Computed values

r²SCAN run on Hf6Sn2Ge, film, in (10-10) orientation,, slab thickness of about 13 Å, indexed in the ordered cell, Sn atoms nearest the surface replaced with In finished: electronic density of states near the Fermi level (within about 0.2 eV) = 0.902 states/eV per atom
r²SCAN run on RhCu5Al6 (Cmmm, No. 65), (010) facet, thickness t = 6.3 Å (remark: doubtful) finished: electronic density of states near the Fermi level (within about 0.2 eV) = 0.271 states/eV per atom
rMS-RPBEl run on PdTeI (P42/mmc), (001) surface, 8.4 Å film finished: electronic density of states near the Fermi level (within about 0.2 eV) = 0.560 states/eV per atom
HSE12 run on CoPt2Ge4 (C2/m, No. 12), (010) facet, thickness t = 8.3 Å finished: electronic density of states near the Fermi level (within about 0.2 eV) = 0.270 states/eV per atom
GGA-PBEsol run on TiPdIn, film, in (10-10) orientation,, thickness ~8 Å, Ga replacing the outermost In atoms finished: electronic density of states near the Fermi level (within about 0.2 eV) = 0.954 states/eV per atom
GGA-PBEsol run on Ir3PtGa4 (P4/mmm), (110) surface, 10.3 Å film finished: electronic density of states near the Fermi level (within about 0.2 eV) = 0.394 states/eV per atom
vdW-DF-C09 run on Ta3Ni4 (I4/mmm, No. 139) finished: electronic density of states near the Fermi level (within about 0.2 eV) = 0.514 states/eV per atom
r²SCAN run on La6GaSb2 (P-62m, No. 189), (10-10) facet, thickness t = 22.1 Å finished: electronic density of states near the Fermi level (within about 0.2 eV) = 1.280 states/eV per atom
r2SCAN+D3(BJ)-ATM run on MgCu2Zn4 (R-3m, No. 166) finished: electronic density of states near the Fermi level (within about 0.2 eV) = 0.177 states/eV per atom
r2SCAN+D3(BJ)-ATM+SOC run on TaVB4 (P6/mmm, No. 191), (11-20) facet, thickness t = 7.6 Å finished: electronic density of states near the Fermi level (within about 0.2 eV) = 0.281 states/eV per atom
GGA-PBEsol run on Y2IrNi (Amm2, No. 38), (010) facet, thickness t = 5.8 Å finished: electronic density of states near the Fermi level (within about 0.2 eV) = 0.920 states/eV per atom
WC run on Y3CuZn2 (P4/mmm), (110) surface, 9.8 Å film finished: electronic density of states near the Fermi level (within about 0.2 eV) = 0.983 states/eV per atom
DFT-LDA run on MgScNi (P4/mmm, No. 123), (110) facet, thickness t = 9.0 Å finished: electronic density of states near the Fermi level (within about 0.2 eV) = 0.759 states/eV per atom
HSE run on Hf4C3N (P4/mmm, No. 123), (110) facet, thickness t = 11.4 Å finished: electronic density of states near the Fermi level (within about 0.2 eV) = 0.117 states/eV per atom
HSE run on Sc2AuGa3 (P3m1, No. 156) finished: electronic density of states near the Fermi level (within about 0.2 eV) = 0.179 states/eV per atom
r²SCAN run on ordered PdIn0.75Al0.25 (P4/mmm, No. 123) finished: electronic density of states near the Fermi level (within about 0.2 eV) = 0.309 states/eV per atom
r2SCAN+SOC run on WIr3 (Pmmn, No. 59), (100) facet, thickness t = 8.7 Å finished: electronic density of states near the Fermi level (within about 0.2 eV) = 0.706 states/eV per atom
r²SCAN run on Ni2GaP, film, in (010) orientation,, slab thickness of about 8 Å, indexed in the ordered cell, P atoms nearest the surface replaced with Sb finished: electronic density of states near the Fermi level (within about 0.2 eV) = 0.394 states/eV per atom
r²SCAN run on Co2AgCu (I4/mmm, No. 139), (100) facet, thickness t = 7.1 Å finished: electronic density of states near the Fermi level (within about 0.2 eV) = 0.580 states/eV per atom, spin polarization near the Fermi level = -58.49 %, maximum local spin moment = 2.048 Bohr magnetons
rMS-RPBEl run on La3GaO (P4/mmm, No. 123), (110) facet, thickness t = 8.0 Å finished: electronic density of states near the Fermi level (within about 0.2 eV) = 0.716 states/eV per atom
r²SCAN run on Y2PtTe (R-3m, No. 166), (10-10) facet, thickness t = 10.6 Å finished: electronic density of states near the Fermi level (within about 0.2 eV) = 0.531 states/eV per atom
GGA-PBEsol run on MnRh6Al5 (Cmmm, No. 65), (010) facet, thickness t = 12.6 Å finished: electronic density of states near the Fermi level (within about 0.2 eV) = 0.467 states/eV per atom, spin polarization near the Fermi level = 18.05 %, maximum local spin moment = 3.403 Bohr magnetons
BEEF-vdW run on SrCu (R-3m, No. 166) finished: electronic density of states near the Fermi level (within about 0.2 eV) = 0.579 states/eV per atom
DFT-LDA run on In5Ge, film, in (010) orientation,, thickness ~8 Å, Sn replacing the outermost In atoms (remark: doubtful) finished: electronic density of states near the Fermi level (within about 0.2 eV) = 0.532 states/eV per atom